## Ni4BiSb12 (space group Im-3, no. 204)
r2SCAN results
volume: 23 Å3/atom